DFT results

An O atom (bonded to 2 In, 1 Ga and 1 Zn; 2.46 Å from the defect) at an O vacancy holding two H (charge 0; as two H on metals; the missing O was bonded to 4 In; nearest metals In at 2.1 Å, In at 2.3 Å, In at 2.3 Å, In at 2.5 Å and Zn at 3.5 Å) in low-density non-crystalline InGaZnO₄ (mass density 5.53 g/cm³) was studied in r²SCAN (remark: such values missed their lab check; a learned potential made the glass; the structure isn't a minimum in HSE06), where its quadrupole coupling C_Q of ¹⁷O equals 2.45 MHz and its field-gradient asymmetry η equals 0.15.